Computed values

| compound | symmetry | system | theory | electron work function [eV] | experimental value |
|---|---|---|---|---|---|
| HfVGe | I4/mmm | (112) surface | r2SCAN meta-GGA | 4.33 | - |
| (2 1 0)-oriented ZrNbSb surface | Pnma | - | r2SCAN meta-GGA | 4.05 | - |
| (3 3 2)-oriented Ta₄AlGe surface | I422 | - | r2SCAN meta-GGA | 4.28 | - |
| (1 1 0)-oriented FeIr₃ surface | I4/mmm | - | r2SCAN meta-GGA | 4.69 | - |
| (4 0 1)-oriented Fe₅Ni₃ surface | Cmmm | - | r2SCAN meta-GGA | 4.89 | - |
| (1 1 2)-oriented ScCuGa₅ surface | P4/mmm | - | r2SCAN meta-GGA | 4.34 | - |
| (0 1 0)-oriented TaTe₅ surface | Cmcm | - | r2SCAN meta-GGA | 4.14 | - |
| (3 1 0)-oriented KB₆ surface | Pm3̄m | - | r2SCAN meta-GGA | 3.51 | - |
| Lu4SnN3 | P63/mmc | (10-10) surface | r2SCAN meta-GGA | 2.80 | - |
| (1 0 5)-oriented Sc₄TaN₅ surface | Immm | - | r²SCAN+rVV10 | 2.39 | - |
| (101̄3)-oriented Sc₂Ir₃Al surface | P3̄m1 | - | r2SCAN meta-GGA | 4.05 | - |
| (1 0 3)-oriented ThSi2-type YSi₂ surface | I4₁/amd | - | r²SCAN+rVV10 | 4.35 | YSi2 (phase not stated): work function = 3 eV |